DFT results

ordered Cs0.5Rb0.5SnBr3 [R32] by DD-r²SCANH+SOC -> theoretical band gap 1.57 eV
ordered BeZnS0.5Te1.5 [P-4m2] by MACE-MPA-0 (machine-learned potential) -> shear modulus (Hill average) 23.92 GPa, Young's modulus (Hill average) 62.89 GPa, elastic constant C11 92.25 GPa, elastic constant C12 24.49 GPa, elastic constant C13 46.99 GPa, elastic constant C33 91.50 GPa
CdSn2I6 [C2/m], +1% uniaxial strain along [100] by HISS -> theoretical band gap 2.47 eV
Ba3Ti2O7 [Fmm2], at 7.5 GPa by DFT-PBEsol -> lattice constant a 5.540 Å, lattice constant b 20.76 Å, lattice constant c 5.540 Å, density 6.459 g/cm³, mean distance to the nearest neighbour 2.130 Å, shortest distance from Ba to its first shell of neighbours 2.628 Å
Zn3Fe3Ru2OsTa3 [Imm2] by HISS -> magnetic moment 0.35 μB/atom
InAuSb2 [Pmm2], on the lattice of InGaSb2 by PET-OMAD-S (machine-learned potential) (remark: doubtful: the cells may differ in a second way, such as a distortion that only some of them made, so their differences needn't come from the stated change; without LO-TO splitting) -> highest zone-center phonon 129 cm-1
AlGe [P-1] by DFT (LDA) -> density of states within about 0.2 eV of the Fermi level 0.044 states/eV per atom
ordered Mg0.25Cd0.75S0.5Se0.5 [R3m], -1% isotropic strain within the (0001) plane by DFT-PBEsol -> energy relative to the unstrained cell 1.678 meV/atom, mean in-plane stress, positive in tension -1.330 GPa